DFT results

| crystal | system | functional | electronic density of states near the Fermi level (within about 0.2 eV) [states/eV per atom] |
|---|---|---|---|
| A15 Ta3Au | +3% biaxial strain in the (110) plane, other dimensions held | WC | 1.430 |